Computed values

transition-state theory on optB88-vdW//r2SCAN+rVV10 gives the reaction O-[C3H9Si]* + Ru(EtCp)2 → O-Ru(EtCp)* + [C3H9Si]EtCp (Ru(EtCp)2 = bis(ethylcyclopentadienyl)ruthenium) at a full inhibitor layer of (dimethylamino)trimethylsilane (bound by SiMe3(NMe2) + H* → SiC3H9* + C2H7N; 0.7 per nm²) on methylated amorphous SiO2 (a model of SiOCH), with 2.8 Si-CH3 and 1.4 OH per nm² (1.45 nm² cell, gas at 10 Pa) (remark: not checked against measurements; a higher saddle may lie on the way; from a constrained structure, not a true saddle; one patch of a glass that a learned potential made; the slab may have a lower form; with estimated vibrations) a log10 of the site-normalized net reaction rate in s⁻¹ at 150 °C, with competing channels neglected of -35.7, a log10 of the site-normalized net reaction rate in s⁻¹ at 250 °C, with competing channels neglected of -28.4 and a log10 of the site-normalized net reaction rate in s⁻¹ at 350 °C, with competing channels neglected of -23.7.

B3LYP-D4/C-PCM predicts that Ge–N bond cleavage in Ge(OH)3-NH2 (a cluster model of an oxidized germanium nitride surface) by OH⁻ in aqueous solution (3 additional explicit H₂O, etchant at 1 mol L⁻¹, associative reaction path) (remark: this method missed its lab check) has a rise in G at 25 °C evaluated between the same two points as the ωB97M-V barrier of 36.4 kJ/mol.

r2SCAN+rVV10 predicts that the noncentrosymmetric orthorhombic Pca2₁ polymorph of HfO2 ((101) film, +1% biaxial strain, single domain, axis 1 = long axis, axis 3 ∥ P (fluorite reference)) (remark: not checked against measurements) has a C44 of 95 GPa, a C55 of 93 GPa and a C66 of 135 GPa.

r²SCAN predicts that an O vacancy near the interface of amorphous HfO2 on amorphous In2O3 (1.0 Å into the amorphous HfO2 from interface 1) (remark: one site in one model; shallow levels aren't counted; a lower structure may be missing) has an equilibrium charge state over the entire bandgap of amorphous In2O3 of 2 e.

scalar-relativistic r2SCAN gives an isolated pair of neutral Ne and Ir atoms (lowest electronic state found, relative to the separate atoms) (remark: not checked against measurements) an E_int at R = 0.6 Å of 619.1 eV, an E_int at R = 0.7 Å of 354.5 eV and an E_int at R = 0.8 Å of 213.9 eV.

r2SCAN+rVV10 predicts that wurtzite-type AlN with gadolinium substituted on 8.33% of the cation sites ((0001) film, in-plane biaxial strain -1%, a single quasi-random Al44Gd4N48 configuration) has a volume/cation of 21.60 Å^3, a c/a ratio of 1.616, a u_avg (wurtzite internal parameter) of 0.3807 and a σ_in-plane, mean (+ tensile, − compressive) of -4.3 GPa.

rev-vdW-DF2 predicts that the reaction W(N(CH3)2)* → W(CH3NCH2)* + H* on Si-terminated tetragonal WSi2(112) (remark: this method missed its lab check; the barrier may be too low, as DFT didn't follow the whole path) has an activation energy from the adsorbed reactant of 0.88 eV.

scalar-relativistic PBE0 predicts that a free pair of neutral boron and scandium atoms (lowest-lying state found, measured from the free-atom dissociation limit) (remark: not checked against measurements) has an E_int at R = 0.8 Å of 59.82 eV, an E_int at R = 0.9 Å of 34.31 eV, an E_int at R = 1 Å of 19.82 eV, an E_int at R = 1.1 Å of 11.69 eV, an E_int at R = 1.2 Å of 7.042 eV and an E_int at R = 1.3 Å of 4.172 eV.

one-shot HSE06 on r2SCAN+rVV10 orbitals and geometries gives a free-standing ZrO2 slab (parent phase: polar orthorhombic Pca21, orientation: (001), cation layers: 8) (polar axis [001], coverage of 2 H2O per 27 Å² on each face, with 1 H⁺ per 27 Å² shifted from the positive face to the negative face) (remark: this method missed its lab check; sensitive to the arrangement of H; the k-mesh can miss a band edge) an ionisation energy I from bulk E_v at the surface with positive bound charge of 6.85 eV and an IE from the bulk valence band edge (P⁻ face) of 6.19 eV.

r²SCAN gives an O atom (bonded to 2 Ga and 1 Zn; 3.52 Å from the defect) at interstitial H (charge -1; as H on metal; nearest metals In at 1.8 Å, In at 1.9 Å, Zn at 2.6 Å, Ga at 2.8 Å and In at 3.4 Å) in a-InGaZnO4 at a low density of 5.24 g/cm³ (remark: not checked against measurements; a learned potential made the glass; usually not the lowest form at this charge; includes a lasting rearrangement of the glass; without the cell's charged background, about 0.2 eV higher per unit of positive charge; with the core hole its sign may differ) an initial-state O 1s core-level binding energy shift relative to the O average in the defect-free film of -0.12 eV and a ΔE_B(O 1s, initial state) with respect to the same site in the defect-free cell of -0.05 eV.

r2SCAN with HSE06 band edges gives interstitial tantalum (Ta(i)) in α-Al2O3 (R-3c, #167) (remark: a lower state may be missing; the guest may have taken a host atom's site; an unsure finite-size correction) a ZPL energy for hole capture by the +3 charge state of 4.22 eV, a reorganization energy for hole capture by the q = +3 defect of 1.87 eV and a full width at half maximum of the emission band at room temperature for hole capture at charge +3 of 0.86 eV.

r2SCAN+rVV10 gives trimethylindium adsorbed on a full inhibitor layer of butanethiol (bound by BuSH → C4H9S* + ½ H2; 5.9 per nm²), less one molecule per cell, on bare molybdenum(110) (1.54 nm² surface unit cell) a minimum interatomic distance between In of the adsorbed molecule and H of the inhibitor layer of 3.09 Å, a precursor In height relative to the top of the undisturbed layer (highest heavy atom) of 2.3 Å and a net QTAIM (Bader) charge of the adsorbed species of 0.01 e.

ωB97X-D3(BJ) predicts that the addition reaction RuOF4 + H2O → Ru(OH)2F4 in the gas phase (remark: spin-contaminated) has a separation in the product of the hydrogen and oxygen atoms whose bond was cleaved of 4.32 Å, a Mayer bond order (MBO) of the cleaved H–O bond in the product of 0.00, a new Ru–O bond length in the product of 2.07 Å, a Mayer bond order between the newly bonded Ru and O atoms in the product of 0.59, a new H–O bond length in the product of 0.97 Å and a Mayer bond order between the newly bonded H and O atoms in the product of 0.92.

transition-state theory on RPBE-D3(0) on r2SCAN+rVV10 geometries gives one CH4 molecule on free-standing graphene with a six-atom hole (one ring) whose 6 rim atoms each carry one H (remark: not checked against measurements; rough, by a factor of ten or more; no tunnelling) a log₁₀ of the per-pore translocation rate in s⁻¹ from gas at 25 °C and 1 bar of -41.2 and a log₁₀ of the per-pore translocation rate in s⁻¹ from gas at 400 °C and 1 bar of -15.6.

harmonic transition-state theory on optB88-vdW//rev-vdW-DF2 gives the bond scission of adsorbed C2H5 that gives C2H4* and H* on platinum (111) (remark: the same calculation in rev-vdW-DF2 missed its lab check on barriers) a log10 k_f(200 °C) in s⁻¹ of 5.7, a log10 k_f(300 °C) in s⁻¹ of 6.9, a log10 k_f(400 °C) in s⁻¹ of 7.7 and a base-10 logarithm of the per-site reverse rate constant in s⁻¹ at 300 °C and unit coverages of 5.1.

ωB97M-V//ωB97X-D3(BJ) gives the gas-phase dissociation NbOBr⁻ → NbBr + O⁻ (remark: not checked against measurements) a ΔE of dissociation at 0 K of 7.63 eV.